{"formula": "non-crystalline Si0.69Al0.31O1.658N0.125", "xc": "r²SCAN", "remark": "a learned potential made the glass", "dielectric constant κ (static)": 5.069}